Simulation summary

## C8H4Br6 (C2/c)
r²SCAN+rVV10 shifted to the HSE06 gap results
refractive index at 589 nm in a direction 37° from the a axis: 1.91
RI at 589 nm (along b): 2.00
589 nm refractive index for polarization 50° off the c-axis: 2.02

## Cs2ThCl4F2 (C2/m)
r²SCAN+rVV10 shifted to the HSE06 gap results
589 nm refractive index for polarization 48° off the c-axis: 1.63
refractive index at 589 nm in a direction 38° from the a axis: 1.70
RI at 589 nm (along b): 1.70

## C3H5CuIN3S (P21/c)
r²SCAN+rVV10 shifted to the HSE06 gap results
RI at 589 nm (along b): 1.85
refractive index at 589 nm in a direction 7° from the a axis: 1.90
index of refraction at 589 nm almost perpendicular to the ab-plane: 2.12

## KEu(SO4)2 (P-1)
r²SCAN shifted to the HSE06 gap results
index of refraction at 589 nm along a principal axis tilted 20° from b: 1.70
589 nm refractive index for polarization 45° off the c-axis: 1.77
refractive index at 589 nm in a direction 43° from the a axis: 1.83

## Sr2IrO5 (Pnma)
r²SCAN shifted to the HSE06 gap results
refractive index n along [100] at λ = 589 nm: 3.14
RI at 589 nm (along b): 3.02
c-axis refractive index at 589 nm: 2.87

## K2ZrTe3 (P21/c)
r²SCAN+rVV10 shifted to the HSE06 gap results
refractive index at 589 nm in a direction 8° from the a axis: 3.25
RI at 589 nm (along b): 3.32
index of refraction at 589 nm almost perpendicular to the ab-plane: 3.44

## K2RuBr6 (C2/m)
r²SCAN+rVV10 shifted to the HSE06 gap results
RI at 589 nm (along b): 2.33
589 nm refractive index for polarization 50° off the c-axis: 2.38
refractive index at 589 nm in a direction 37° from the a axis: 2.68

## C5H7O2Tl (Iba2)
r²SCAN+rVV10 shifted to the HSE06 gap results
refractive index n along [100] at λ = 589 nm: 1.89
RI at 589 nm (along b): 1.86
c-axis refractive index at 589 nm: 1.95